Relaxed structures from a DFT study of the gas-phase protolysis W(CH3)6 + N2H4 → W(NH2NH)(CH3)5 + CH4

They can include metastable forms and fragments. Learned potentials proposed many of the starting structures.

A free molecule (5 C, 18 H, 2 N and 1 W atoms, singlet), relaxed in ωB97X-D3(BJ):
26
pbc="F F F"
W 0.007 0.208 0.043
C 0.215 -1.86 -0.705
H 1.033 -2.364 -0.165
H 0.492 -1.843 -1.772
H -0.69 -2.474 -0.604
C -1.735 0.047 -1.221
H -2.263 -0.913 -1.168
H -1.333 0.162 -2.245
H -2.456 0.865 -1.063
C -0.239 2.228 -0.711
H 0.669 2.817 -0.503
H -1.068 2.687 -0.138
H -0.487 2.32 -1.778
C -1.387 -0.848 1.365
H -2.089 -0.023 1.611
H -1.974 -1.663 0.925
H -0.974 -1.21 2.323
C 1.901 0.189 -0.986
H 2.463 1.092 -0.691
H 2.534 -0.699 -0.861
H 1.657 0.292 -2.058
N 0.682 0.968 1.708
H 0.446 1.441 2.569
N 1.323 -0.277 1.811
H 0.939 -0.921 2.491
H 2.334 -0.221 1.821

The reactants' complex (6 C, 22 H, 2 N and 1 W atoms, singlet), relaxed in ωB97X-D3(BJ):
31
pbc="F F F"
W -0.171 -0.256 -0.107
C -0.044 -2.369 -0.464
H -0.269 -2.542 -1.53
H 0.915 -2.843 -0.224
H -0.838 -2.856 0.127
C -1.321 0.495 1.567
H -2.057 1.231 1.195
H -0.791 0.916 2.433
H -1.906 -0.369 1.927
C 0.939 -1.031 1.667
H 1.212 -0.28 2.429
H 1.838 -1.618 1.44
H 0.223 -1.709 2.165
C 1.855 -0.525 -1.003
H 2.443 0.398 -1.153
H 2.501 -1.253 -0.495
H 1.658 -0.917 -2.017
C -2.158 -0.696 -0.873
H -2.757 0.229 -0.906
H -2.125 -1.105 -1.895
H -2.695 -1.416 -0.237
C -0.174 1.129 -1.773
H -0.329 0.504 -2.669
H 0.716 1.749 -1.955
H -1.064 1.78 -1.695
N 0.437 2.888 0.7
H -0.404 2.787 1.261
H 0.106 3.074 -0.242
N 1.031 1.571 0.65
H 1.87 1.661 0.087
H 1.361 1.374 1.589
